Formula	Space group	Functional	Lowest optical-branch frequency at the BZ center (negative for an imaginary mode) [1/cm]
BaCaHf2O6	I-42m	MACE-MPA-0 (machine-learned potential)	-103.4